Simulation summary

- Mo3Al (space group Pm-3n), Cr3Si-type, uniaxial tension along [110], other stress components relaxed: DFT (r2SCAN) lowest phonon frequency at 17.5% tensile strain (small-supercell wavevectors, translational modes excluded, negative if imaginary) 2.21 THz
- NbC (space group Fm-3m), in tension along [100], other stresses relaxed: DFT (r2SCAN) (remark: past the first instability in r2SCAN) lowest phonon frequency at 7.5% tensile strain (small-supercell wavevectors, translational modes excluded, negative if imaginary) -1.99 THz, lowest phonon frequency at 12.5% tensile strain (small-supercell wavevectors, translational modes excluded, negative if imaginary) -3.66 THz
- Ti2AlN (space group P6_3/mmc), MAX phase, shear on the (0001) plane in the [2-1-10] direction, all other stress components relaxed: DFT (r2SCAN) lowest phonon frequency on a small supercell's q-grid at shear strain γ = 14% (zone-center acoustic modes omitted, negative for an unstable mode) 1.25 THz
- PtAl2 (space group Fm-3m), fluorite structure, equibiaxial tensile strain in the (111) plane, relaxed along the plane normal: DFT (r2SCAN) (remark: past the first instability in r2SCAN) frequency of the softest non-translational phonon mode in a small supercell under 8% biaxial strain (negative values denote imaginary modes) -0.62 THz, frequency of the softest non-translational phonon mode in a small supercell under 10% biaxial strain (negative values denote imaginary modes) -1.12 THz, frequency of the softest non-translational phonon mode in a small supercell under 16% biaxial strain (negative values denote imaginary modes) -1.95 THz